First-principles data

* InGaAl2Te6 in P1, face: (1 0 0): a search for surface states (r²SCAN) (remark: a learned potential puts a cut that couldn't be used 0.05 J/m² lower) theoretical total extent of surface states into the band gap 0.29 eV, theoretical extent of occupied surface states into the band gap 0.00 eV, theoretical extent of unoccupied surface states into the band gap 0.29 eV
* copper aluminum telluride in P2_1/c: a search for surface states (r²SCAN+rVV10) theoretical total extent of surface states into the band gap 0.10 eV, theoretical extent of occupied surface states into the band gap 0.10 eV, theoretical extent of unoccupied surface states into the band gap 0.00 eV
* chalcopyrite magnesium silicon arsenide in I-42d: a search for surface states (r²SCAN) (remark: may differ on a face or cut of like energy) theoretical total extent of surface states into the band gap 0.44 eV, theoretical extent of occupied surface states into the band gap 0.00 eV, theoretical extent of unoccupied surface states into the band gap 0.44 eV
* Si(SO4)2 in P21/c: a search for surface states (r²SCAN) theoretical total extent of surface states into the band gap 0.72 eV, theoretical extent of occupied surface states into the band gap 0.72 eV, theoretical extent of unoccupied surface states into the band gap 0.00 eV
* SbO(PO4) in C2/c, face: (1 1 0): a search for surface states (r²SCAN) theoretical total extent of surface states into the band gap 1.98 eV, theoretical extent of occupied surface states into the band gap 1.88 eV, theoretical extent of unoccupied surface states into the band gap 0.10 eV
* CH3NH3TlGe2Cl6 in P1: a search for surface states (r²SCAN+rVV10) theoretical total extent of surface states into the band gap 0.02 eV, theoretical extent of occupied surface states into the band gap 0.00 eV, theoretical extent of unoccupied surface states into the band gap 0.02 eV
* Ca4CdO5 in I4/m, face: (3 1 0): a search for surface states (r²SCAN) theoretical total extent of surface states into the band gap 0.51 eV, theoretical extent of occupied surface states into the band gap 0.16 eV, theoretical extent of unoccupied surface states into the band gap 0.35 eV
* Nd3AsSe3 in P2_13, face: (1 0 0), atoms: as cut: a search for surface states (r²SCAN+rVV10) (remark: 4f levels left out) theoretical total extent of surface states into the band gap 0.53 eV, theoretical extent of occupied surface states into the band gap 0.33 eV, theoretical extent of unoccupied surface states into the band gap 0.20 eV
* ordered BeSe0.5S0.5 in R3m: a search for surface states (r²SCAN) (remark: may differ on a face or cut of like energy) theoretical total extent of surface states into the band gap 0.23 eV, theoretical extent of occupied surface states into the band gap 0.00 eV, theoretical extent of unoccupied surface states into the band gap 0.23 eV
* beta-tellurium trioxide: a search for surface states (r²SCAN+rVV10) (remark: may differ on a face or cut of like energy) theoretical total extent of surface states into the band gap 1.33 eV, theoretical extent of occupied surface states into the band gap 1.33 eV, theoretical extent of unoccupied surface states into the band gap 0.00 eV
* clinoenstatite (magnesium metasilicate): a search for surface states (r²SCAN) (remark: may differ on a face or cut of like energy) theoretical total extent of surface states into the band gap 0.79 eV, theoretical extent of occupied surface states into the band gap 0.73 eV, theoretical extent of unoccupied surface states into the band gap 0.06 eV
* Dy4Sn3O12 in P-1: a search for surface states (r²SCAN) (remark: 4f levels left out) theoretical total extent of surface states into the band gap 0.46 eV, theoretical extent of occupied surface states into the band gap 0.46 eV, theoretical extent of unoccupied surface states into the band gap 0.00 eV
* ordered In0.5Al0.5P in Pmc2_1: a search for surface states (r²SCAN) (remark: may differ on a face or cut of like energy) theoretical total extent of surface states into the band gap 0.11 eV, theoretical extent of occupied surface states into the band gap 0.00 eV, theoretical extent of unoccupied surface states into the band gap 0.11 eV
* Al2Ge2O7 in C2/c: a search for surface states (r²SCAN) (remark: may differ on a face or cut of like energy) theoretical total extent of surface states into the band gap 0.24 eV, theoretical extent of occupied surface states into the band gap 0.05 eV, theoretical extent of unoccupied surface states into the band gap 0.19 eV
* Sr4GeSi3O8(OH)8 in P2, face: (1 0 0): a search for surface states (r²SCAN) theoretical total extent of surface states into the band gap 0.40 eV, theoretical extent of occupied surface states into the band gap 0.35 eV, theoretical extent of unoccupied surface states into the band gap 0.05 eV
* Mg2Be6Te3Se5 in Pm: a search for surface states (r²SCAN+rVV10) (remark: may differ on a face or cut of like energy) theoretical total extent of surface states into the band gap 0.14 eV, theoretical extent of occupied surface states into the band gap 0.00 eV, theoretical extent of unoccupied surface states into the band gap 0.14 eV
* scheelite-type YAsO4 in I41/a, face: (0 0 1), atoms: as cut: a search for surface states (r²SCAN) theoretical total extent of surface states into the band gap 0.28 eV, theoretical extent of occupied surface states into the band gap 0.24 eV, theoretical extent of unoccupied surface states into the band gap 0.04 eV
* La3AsTe3 in R3c: a search for surface states (r²SCAN+rVV10) theoretical total extent of surface states into the band gap 0.03 eV, theoretical extent of occupied surface states into the band gap 0.03 eV, theoretical extent of unoccupied surface states into the band gap 0.00 eV
* Ca2BiI in C2/c: a search for surface states (r²SCAN) (remark: may differ on a face or cut of like energy; a narrow gap among heavy atoms, without spin-orbit coupling) theoretical total extent of surface states into the band gap 0.01 eV, theoretical extent of occupied surface states into the band gap 0.00 eV, theoretical extent of unoccupied surface states into the band gap 0.01 eV
* beta-strontium orthosilicate, face: (1 0 0): a search for surface states (r²SCAN) theoretical total extent of surface states into the band gap 1.35 eV, theoretical extent of occupied surface states into the band gap 0.19 eV, theoretical extent of unoccupied surface states into the band gap 1.16 eV